Simulation summary

Q: What does PET-OMat-S (machine-learned potential) give for a Nb_Hf center (site 2 of 2) in GeHf₂O₈Si in C2, #5 (1 of 4 replaced)?
A: The substitution energy is 4.02 eV.

Q: What does MACE-MPA-0 (machine-learned potential) give for a Ru_Co center in fcc Co (1 of 27 replaced)?
A: The substitution energy is 0.71 eV.

Task: estimate the DFT (PBEsol) result for Ga substituting for Ge (next to 5 Si, 2 Ta and 3 W) in TaWGe2Si2 in Amm2 (1 in 12).
Answer: substitution energy 0.22 eV

Task: estimate the rev-vdW-DF2 result for a Bi_Se center (next to 3 Mo) in MoSe₄Ta in P6̄m2, #187 (1 of 16 replaced).
Answer: substitution energy 1.99 eV